Simulation summary

Within r2SCAN, a neutral Ga vacancy in GaSiO3 (P-31m) (Ga-rich) is found to have a defect formation energy of 6.51 eV.

A neutral missing tin atom in langasite-type La3Ga5SnO14 (μ_Sn at the Sn-rich limit) was studied in r2SCAN, where its defect formation energy equals 10.23 eV.